Ta<sub>7</sub>Ag (Im-3m, No. 229) by MN12-L → 589 nm reflectivity 62.48 %, real part of the complex refractive index at 589 nm 2.769, extinction coefficient at 589 nm 3.913, real part of the complex refractive index at 193 nm 1.298, extinction coefficient at 193 nm 2.729
Pd<sub>3</sub>Si<sub>4</sub> (C2/m, No. 12) by r2SCAN → 589 nm reflectivity 51.63 %, real part of the complex refractive index at 589 nm 3.216, extinction coefficient at 589 nm 2.970, extinction coefficient at 193 nm 2.102
copper indium selenide (P-4m2, No. 115) by r2SCAN → 589 nm reflectivity 27.39 %, real part of the complex refractive index at 589 nm 2.857, extinction coefficient at 589 nm 0.929, real part of the complex refractive index at 193 nm 1.879, extinction coefficient at 193 nm 1.674; vs measured: CuInSe2 (chalcopyrite, I-42d): refractive index = 2.7
TaTiPtAl3 (P63mc) by BEEF-vdW → 589 nm reflectivity 55.03 %, real part of the complex refractive index at 589 nm 3.441, extinction coefficient at 589 nm 3.299, real part of the complex refractive index at 193 nm 1.598, extinction coefficient at 193 nm 2.576